FeMn2Ge3(001) in Cmmm, #65 was studied in RPBE (remark: on the Mn2FeGe side of (001), nearest to Mn), where its DFT-RPBE H2 dissociation barrier starting from the gas-phase molecule equals 0.18 eV and its ETS for H2 dissociation in RPBE equals 0.18 eV. Within RPBE, CuCeGeH(01-12) in P-3m1, #164 (remark: on (01−12), next to Ce and Ge) is found to have a DFT-RPBE H2 dissociation barrier starting from the gas-phase molecule of 0.399 eV, an ETS for H2 dissociation in RPBE of 0.40 eV and a RPBE dissociative adsorption energy of H2 (adjacent fragments) of 0.12 eV. Sc5O6(131) in C2/m, #12 was studied in RPBE (remark: on (131), next to Sc), where its DFT-RPBE H2 dissociation barrier starting from the gas-phase molecule equals 0.152 eV, its ETS for H2 dissociation in RPBE equals 0.15 eV and its RPBE dissociative adsorption energy of H2 (adjacent fragments) equals -0.81 eV. Within RPBE, CuMgAs(410) in Pnma, #62 (remark: on (410), next to Cu) is found to have a DFT-RPBE H2 dissociation barrier starting from the gas-phase molecule of 1.04 eV and an ETS for H2 dissociation in RPBE of 1.04 eV. NiDyGe2(131) in Cmcm, #63 was studied in RPBE (remark: on (131), next to Ni), where its DFT-RPBE H2 dissociation barrier starting from the gas-phase molecule equals 0.25 eV, its dissociation barrier of adsorbed H2 (RPBE) equals 0.36 eV and its ETS for H2 dissociation in RPBE equals 0.25 eV. Within RPBE, Sc4GeN3(10-10) in P63/mmc, #194 (remark: on (10−10), next to Ge and Sc) is found to have a DFT-RPBE H2 dissociation barrier starting from the gas-phase molecule of 0.36 eV, an ETS for H2 dissociation in RPBE of 0.36 eV and a RPBE dissociative adsorption energy of H2 (adjacent fragments) of 0.27 eV. Within RPBE, MnP-type RhSb(011) (remark: on (011), next to Rh) is found to have a DFT-RPBE H2 dissociation barrier starting from the gas-phase molecule of 0.35 eV, an ETS for H2 dissociation in RPBE of 0.35 eV and a RPBE dissociative adsorption energy of H2 (adjacent fragments) of 0.31 eV. Within RPBE, PdNbB(010) in Cmcm, #63 (remark: on (010), next to Pd) is found to have a DFT-RPBE H2 dissociation barrier starting from the gas-phase molecule of 0.38 eV and an ETS for H2 dissociation in RPBE of 0.38 eV. Within RPBE, RuTiAs(110) in Ima2, #46 (remark: on (110), next to Ru and Ti) is found to have a DFT-RPBE H2 dissociation barrier starting from the gas-phase molecule of 0.08 eV and a RPBE dissociative adsorption energy of H2 (adjacent fragments) of -0.39 eV. TiSc2N3(001) in I4/mmm, #139 was studied in RPBE (remark: on (001), next to N and Sc), where its DFT-RPBE H2 dissociation barrier starting from the gas-phase molecule equals 0.851 eV, its ETS for H2 dissociation in RPBE equals 0.85 eV and its RPBE dissociative adsorption energy of H2 (adjacent fragments) equals 0.82 eV. Within RPBE, CuIr4B3(001) in Pmmm, #47 (remark: on the Ir side of (001), nearest to Ir) is found to have a DFT-RPBE H2 dissociation barrier starting from the gas-phase molecule of 0.15 eV, an ETS for H2 dissociation in RPBE of 0.15 eV and a RPBE dissociative adsorption energy of H2 (adjacent fragments) of -1.04 eV. zinc-blende aluminium arsenide(110) was studied in RPBE (remark: on (110), next to Al and As), where its DFT-RPBE H2 dissociation barrier starting from the gas-phase molecule equals 1.02 eV, its ETS for H2 dissociation in RPBE equals 1.02 eV and its RPBE dissociative adsorption energy of H2 (adjacent fragments) equals 0.04 eV.